We ran DFT (PBEsol) on substitutional Sb on the S site (site 1 of 3) in ordered GeS₀.₅Se₀.₅ in No. 156 (1-in-12 replacement) (remark: doubtful) and found that its ΔE_sub is 1.23 eV.
We ran HSEsol on substitutional Sc on the Ca site in Ca₂Pt₃CuGa₄ in No. 115 (1-in-8 replacement) and found that its density of states within about 0.4 eV of the Fermi energy is 0.399 states/eV per atom.
When a neutral native C interstitial in VTaC₂ in No. 143 (36-atom supercell) is calculated with DFT (PBEsol), the density of states within about 0.4 eV of the Fermi energy is 0.498 states/eV per atom.
We ran DFT (PBEsol) on substitutional Cl on the O site (site 5 of 7) in β-BaV₂P₄O₁₄ (1-in-28 replacement) and found that its ΔE_sub is 3.52 eV.
We ran DFT (PBEsol) on a (10-10) slab of Co₂Pd in No. 189 (slab thickness = 3.9 Å) and found that its magnetic moment is 1.39 μB per atom.
When a (010) slab of Zr₂TiC₂ in No. 12 (slab thickness = 7.0 Å) is calculated with hybrid DFT (HSE06), the calculated band gap Eg is 0.00 eV.
When SrAs₂S₆ in No. 162 is calculated with WC, the atomic volume is 23.7 Å³ per atom.
We ran SOGGA11 on substitutional Cd on the Cu site (next to 3 Al, 3 Co, 1 Cu and 4 Hf) in Hf₂CoCu₃Al₂ in No. 156 (1-in-12 replacement) and found that its ΔE_sub is 1.15 eV.
We ran DFT (r2SCAN) on Ga substituting for Ti in ZrTiSe4 in P2/m (1 in 4) (remark: doubtful: it includes the strain energy of another functional's geometry) and found that its ΔE_sub is 3.35 eV.
When Ba₂InPbP in No. 11 is calculated with hybrid DFT (HSE06), the calculated smallest valence-to-conduction band gap at the same k-point is 0.605 eV.
When FeF₃ (ferric fluoride) in No. 141 is calculated with mBEEF, the calculated maximum bandgap in the neighbourhood of the Fermi energy is 2.254 eV and the calculated electronic gap between occupied and empty levels is 2.254 eV.
When a (10-10) slab of Sc₆RhAs₂ in No. 189 (slab thickness = 19.0 Å) is calculated with optB86b-vdW, the work function Φ is 3.20 eV.
We ran N12-SX on substitutional Hf on the Y site in CsYZnTe₃ in No. 63 (1-in-6 replacement) and found that its calculated maximum bandgap in the neighbourhood of the Fermi energy is 1.506 eV, its calculated electronic gap between occupied and empty levels is 0.532 eV, its M_tot per cell is 1 Bohr magnetons and its largest single-site spin moment (m_max) is 0.379 Bohr magnetons.
When a (110) slab of ScRuNiZn in No. 216 (slab thickness = 6.4 Å) is calculated with hybrid DFT (HSE06) (remark: doubtful: it includes the strain energy of another functional's geometry), the surface energy σ is 1.77 J m-2.
We ran DFT (r2SCAN) on P substituting for Te (site 2 of 2) in Ag2Ga2SeTe3 in C2 (1 in 12) and found that its lattice parameter a is 13.20 angstrom, its lattice constant b is 6.240 angstrom, its c is 6.220 angstrom, its mean distance between the dopant and its 4 nearest neighbours is 2.376 angstrom and its per-atom volume change ΔV/V0 is -2.466 %.
When the (010) surface of Ba5Bi2O2 in C2/m (5.5 Å film) is calculated with DFT (r2SCAN), the ionisation energy is 1.98 eV.
We ran r²SCAN+rVV10+SOC on MgHg₂S₃ in No. 36 and found that its reciprocal of the direction-averaged inverse hole effective mass is 0.418 m_0.
We ran r²SCAN+rVV10 on a neutral S antisite on the Se site (site 1 of 5) in ordered In₀.₅Ga₀.₅S₀.₃₇₅Se₀.₆₂₅ in No. 156 (relative to the pure elements, supercell of 48 atoms) (remark: doubtful: it includes the strain energy of another functional's geometry) and found that its formation enthalpy is -0.31 eV.
We ran rMS-RPBEl on Ag₄AuSnBiSb in No. 24 (remark: doubtful: it includes the strain energy of another functional's geometry) and found that its mixing energy relative to Ag₄AuSnSb₂ and Ag₄AuSnBi₂ in the P-4m2 structure is 1.188 meV/atom.
When a (10-10) slab of Mg₃Y₃Zn₂Al in No. 189 (slab thickness = 6.6 Å) is calculated with DFT-LDA (remark: doubtful: it includes the strain energy of another functional's geometry), the surface energy σ is 1.34 J m-2.
When a neutral Cl vacancy in NaSnF₂Cl in No. 11 (30-atom supercell) is calculated with HISS, the calculated maximum bandgap in the neighbourhood of the Fermi energy is 2.382 eV, the calculated electronic gap between occupied and empty levels is 1.650 eV, the M_tot per cell is 1 Bohr magnetons and the largest single-site spin moment (m_max) is 0.112 Bohr magnetons.
When a neutral Zn vacancy (site 3 of 7) in ordered Cd₀.₁₂₅Zn₀.₈₇₅O in No. 156 (48-atom supercell) is calculated with r²SCAN+D4, the largest single-site spin moment (m_max) is 0.393 Bohr magnetons.
We ran GFN1-xTB (tight binding) on a neutral Ge vacancy (site 3 of 7) in SnGe₁₁ in No. 25 (24-atom supercell) and found that its density of states within about 0.4 eV of the Fermi energy is 0.337 states/eV per atom.
We ran optB86b-vdW on ZrVB₄ in No. 191 and found that its spectral reflectance at 589 nm is 50.30 %, its optical constant n at 589 nm is 2.785, its extinction coefficient at 589 nm is 2.844, its optical constant n at 193 nm is 2.374 and its extinction coefficient at 193 nm is 1.901.
When RhPt₂Bi₄ in No. 12 is calculated with PET-MAD-S 1.6 (machine-learned potential), the Hill shear modulus is 26.44 GPa, the VRH Young's modulus is 71.10 GPa, the Hill-averaged Poisson ratio is 0.344, the isotropic aggregate VP is 2.935 km s⁻¹, the vt (polycrystal) is 1.430 km s⁻¹ and the θD from the mean sound velocity is 165.0 K.
We ran DFT (PBEsol) on a (110) surface slab of LaSb (lanthanum monoantimonide) (ca. 15 Å thick, outermost lanthanum exchanged for yttrium) and found that its work function Φ is 3.91 eV.
We ran r²SCAN+SOC on a (11-20) slab of Ta₃AsP₂ in No. 187 (slab thickness = 8.3 Å) (remark: doubtful: it includes the strain energy of another functional's geometry) and found that its surface energy σ is 2.47 J m-2.
We ran hybrid DFT (HSE06) on Au₆AgIn₃ in No. 11 and found that its calculated band gap Eg is 0.00 eV.
When substitutional P on the C site (site 1 of 2) in Ti₄C₃Sb in No. 194 (16.7% P doping) is calculated with hybrid DFT (HSE06), the density of states within about 0.4 eV of the Fermi energy is 0.318 states/eV per atom.
We ran DFT-LDA on substitutional Ge on the As site (site 4 of 4) in Ga₇PAs₄Sb₂ in No. 44 (1-in-8 replacement) and found that its calculated electronic gap between occupied and empty levels is 0.000 eV.
We ran optB86b-vdW on a neutral Rh vacancy (site 3 of 3) in La2Rh4AlGe3 in P-4m2 (30-atom cell, from the pure elements) (remark: doubtful: it includes the strain energy of another functional's geometry) and found that its formation enthalpy is 1.63 eV.
We ran DFT (r2SCAN) on substitutional Ru on the Ir site in Ir₃In₇ in No. 229 (1-in-12 replacement) (remark: doubtful: the k-mesh, or the interpolation on it, may be too coarse) and found that its mean distance between the dopant and its 9 nearest neighbours is 2.760 angstrom and its per-atom volume change ΔV/V0 is -0.475 %.